According to rSCAN, hexagonal niobium diboride (under biaxial strain of +3.6% in the (10-10) plane) has a DOS within ~0.2 eV of E_F of 0.378 states/eV per atom and a mean carrier speed at the Fermi energy of 7.736 10⁵ m/s.
According to GGA-PBEsol, double perovskite MgLa2GeO6 has a cell volume per atom of 11.6 A^3/atom.
According to GGA-PBEsol, TiZr2Ru4Ge2Si2 (space group Immm, No. 71) has a θ_D from elastic constants of 409.0 K.
At the r²SCAN level, Mo5Al2C3 (molybdenum aluminum carbide) (space group R-3m, No. 166) (same cell size and shape as V5Al2C3) shows a DOS within ~0.2 eV of E_F of 0.600 states/eV per atom.